First-principles data

monoclinic HfO$_{2}$ [P2$_{1}$/c], S-vacancy pair (SO–VO), at O sites with 3 Hf neighbors (average 2.08 Å) and 3 Hf neighbors (average 2.08 Å), spin moment 0 μB in the 0 charge state and 1 μB in the -1 charge state, with the 0 charge state in a metastable structure
functional: DD-r2SCAN
remark: one charge is never the lowest (negative U); from an extrapolated curve; such values missed their lab check
Franck–Condon shift d$_{FC}$ in charge state -1, from the geometry of charge state 0: 0.85 eV
Huang–Rhys factor S for relaxation in charge state -1 from the geometry of charge state 0: 27

cubic Y$_{2}$O$_{3}$ [Ia$\bar{3}$], substitutional Ge impurity at the Y site (GeY), Y site, CN = 6 (O), d$_{avg}$ = 2.28 Å, M = 1 μB (q = 0), 0 μB (q = -1)
functional: DFT (r2SCAN)
remark: one charge is never the lowest (negative U); such values missed their lab check
Franck–Condon shift d$_{FC}$ in charge state 0, from the geometry of charge state -1: 1.29 eV
Franck–Condon shift d$_{FC}$ in charge state -1, from the geometry of charge state 0: 1.46 eV

4H-SiC [P63mc], As on Si's site next to Cl on C's site, on the hexagonal site of C and the hexagonal site of Si, net spin 1 μB at charge +1 and 0 μB at charge 0
functional: DD-r2SCAN
remark: depends on the cell's size; such values missed their lab check
Franck–Condon shift d$_{FC}$ in charge state +1, from the geometry of charge state 0: 0.54 eV
Huang–Rhys factor S for relaxation in charge state +1 from the geometry of charge state 0: 8.5
ħΩ (charge +1, +1/0 configuration coordinate): 58 meV
Franck–Condon shift d$_{FC}$ in charge state 0, from the geometry of charge state +1: 0.38 eV
Huang–Rhys factor S for relaxation in charge state 0 from the geometry of charge state +1: 5.7
ħΩ (charge 0, +1/0 configuration coordinate): 58 meV

Hf1 O4 Zr1 [Pc], Mg-H pair (Mg$_\text{Hf}$–H$_\text{i}$), net spin moment: 1 μB for charge -2, 0 μB for charge -3
functional: DD-r2SCAN
remark: one charge is never the lowest (negative U); a lower electronic state was found; the pair isn't bound at some charges; such values missed their lab check
Franck–Condon shift d$_{FC}$ in charge state -2, from the geometry of charge state -3: 2.37 eV
Franck–Condon shift d$_{FC}$ in charge state -3, from the geometry of charge state -2: 3.15 eV

2H-AlN, Sc-vacancy pair (ScAl–VAl), overall spin moment 1 μB when the defect charge is -2, 0 μB when it is -3, metastable arrangement when it is -2
functional: DD-r2SCAN
remark: such values missed their lab check
Franck–Condon shift d$_{FC}$ in charge state -2, from the geometry of charge state -3: 0.85 eV
Huang–Rhys factor S for relaxation in charge state -2 from the geometry of charge state -3: 16
ħΩ (charge -2, -2/-3 configuration coordinate): 47 meV
Franck–Condon shift d$_{FC}$ in charge state -3, from the geometry of charge state -2: 0.90 eV
Huang–Rhys factor S for relaxation in charge state -3 from the geometry of charge state -2: 16
ħΩ (charge -3, -2/-3 configuration coordinate): 49 meV

m-ZrO$_{2}$, substitutional Y impurity at the Zr site (YZr), overall spin moment 2 μB when the defect charge is +1, 1 μB when it is 0, metastable arrangement when it is +1
functional: hybrid DFT (HSE06)
remark: the same atoms are lower as another defect; from an extrapolated curve; such values missed their lab check
Franck–Condon shift d$_{FC}$ in charge state +1, from the geometry of charge state 0: 1.07 eV
Huang–Rhys factor S for relaxation in charge state +1 from the geometry of charge state 0: 28

alpha-Al$_{2}$O$_{3}$ [R$\bar{3}$c], La-vacancy pair (LaAl–VO), overall spin moment 0 μB when the defect charge is +2, 1 μB when it is +1, metastable arrangement when it is +2
functional: DD-r2SCAN
remark: such values missed their lab check
Franck–Condon shift d$_{FC}$ in charge state +2, from the geometry of charge state +1: 1.52 eV
Huang–Rhys factor S for relaxation in charge state +2 from the geometry of charge state +1: 30
ħΩ (charge +2, +2/+1 configuration coordinate): 42 meV
Franck–Condon shift d$_{FC}$ in charge state +1, from the geometry of charge state +2: 1.51 eV
Huang–Rhys factor S for relaxation in charge state +1 from the geometry of charge state +2: 29
ħΩ (charge +1, +2/+1 configuration coordinate): 43 meV

zinc-blende SiGe [F-43m], vacancy of Si next to interstitial O, an ordered alloy, net spin 1 μB at charge -1 and 0 μB at charge -2
functional: hybrid DFT (HSE06)
remark: the same atoms are lower as another defect; such values missed their lab check
Franck–Condon shift d$_{FC}$ in charge state -1, from the geometry of charge state -2: 0.15 eV
Huang–Rhys factor S for relaxation in charge state -1 from the geometry of charge state -2: 10
ħΩ (charge -1, -1/-2 configuration coordinate): 15 meV
Franck–Condon shift d$_{FC}$ in charge state -2, from the geometry of charge state -1: 0.15 eV
Huang–Rhys factor S for relaxation in charge state -2 from the geometry of charge state -1: 10
ħΩ (charge -2, -1/-2 configuration coordinate): 15 meV

periclase (MgO), substitutional Cr impurity at the Mg site (CrMg), net spin moment: 2 μB for charge +2, 3 μB for charge +1
functional: DD-r2SCAN
remark: such values missed their lab check
Franck–Condon shift d$_{FC}$ in charge state +2, from the geometry of charge state +1: 1.27 eV
Huang–Rhys factor S for relaxation in charge state +2 from the geometry of charge state +1: 16
ħΩ (charge +2, +2/+1 configuration coordinate): 75 meV
Franck–Condon shift d$_{FC}$ in charge state +1, from the geometry of charge state +2: 1.33 eV
Huang–Rhys factor S for relaxation in charge state +1 from the geometry of charge state +2: 17
ħΩ (charge +1, +2/+1 configuration coordinate): 73 meV

zinc-blende InP, P interstitial (P$_\text{i}$), net spin moment: 0 μB for charge +3, 1 μB for charge +2
functional: hybrid DFT (HSE06)
remark: one charge is never the lowest (negative U); such values missed their lab check
Franck–Condon shift d$_{FC}$ in charge state +3, from the geometry of charge state +2: 0.61 eV
Franck–Condon shift d$_{FC}$ in charge state +2, from the geometry of charge state +3: 0.73 eV

wurtzite ZnO, substitutional Re impurity at the Zn site (ReZn), net spin moment: 2 μB for charge +3, 3 μB for charge +2
functional: DD-r2SCAN
remark: from an extrapolated curve; such values missed their lab check
Franck–Condon shift d$_{FC}$ in charge state +2, from the geometry of charge state +3: 1.48 eV
Huang–Rhys factor S for relaxation in charge state +2 from the geometry of charge state +3: 49

α-quartz SiO$_{2}$ [P3$_{2}$21], substitutional Ag impurity at the Si site (AgSi), overall spin moment 1 μB when the defect charge is -2, 0 μB when it is -3, metastable arrangement when it is -2
functional: hybrid DFT (HSE06)
remark: an unsure charge correction; such values missed their lab check
Franck–Condon shift d$_{FC}$ in charge state -2, from the geometry of charge state -3: 1.54 eV
Franck–Condon shift d$_{FC}$ in charge state -3, from the geometry of charge state -2: 1.40 eV